{"formula": "Fe1 Na2 O3", "sg": "Cmc2_1", "xc": "r2SCAN+U", "magnetic moment per atom [Bohr magnetons per atom]": 0.00}
{"formula": "LiAl(SO4)2", "sg": "P-4", "case": "gap: HSE06, wavelength: 589, thickness: 500", "xc": "r2SCAN with independent particles and HSE06's gap, where absorption reaches 1 per μm", "remark": "by direct transitions alone, 1.25 eV above the indirect gap", "optical absorption edge taken at α = 1 μm⁻¹ [eV]": 9.06}